Calculated properties

Task: estimate the SevenNet-0 (machine-learned potential) result for WNi2 (Immm, #71) (-2% biaxial strain in the (001) plane) (remark: without LO-TO splitting).
Answer: highest zone-center phonon frequency 221 cm⁻¹

Q: What does DFT-PBEsol give for CsGaTe2 (P4_2/m, #84) (remark: without LO-TO splitting)?
A: The highest zone-center phonon frequency is 235 cm⁻¹.